free-standing single layer of 1T-SnSe2 with one adsorbed nitrogen atom by r2SCAN+rVV10 (remark: a further charge may be stable) => q at EF = E_VBM + Eg/2 0.00 e
(Se_S–V_S) pair, both in one S plane, in free-standing trigonal-prismatic (2H) monolayer MoS2 by rev-vdW-DF2 => q at EF = E_VBM + Eg/2 0.00 e
Lu substituting for W in free-standing monolayer 2H-WS2 by rev-vdW-DF2 (remark: a further charge may be stable) => q at EF = E_VBM + Eg/2 -1 e
Si on S's site in free-standing monolayer 1T-PtS2 by HSE06 (remark: a charge is only barely stable) => q at EF = E_VBM + Eg/2 0.00 e, highest stable charge state 1 e, q_min (stable charge states) -1 e